Crystal	Case	Theory	Wiberg bond order from Ge to the ligand's phenolic O	WBI(Ge–N_ring)	Lowest Ge–OH Wiberg bond index	Maximum Ge–OH Wiberg bond index
aqueous [Ge(C9H6NO)(OH)4]⁻	octahedral, singlet, ligand bound by 1 phenolic O and 1 ring N; ligand, in any protonation state: 8-hydroxyquinolinate	ωB97M-V/SMD//B3LYP-D4 with no outer waters	0.44	0.36	0.58	0.61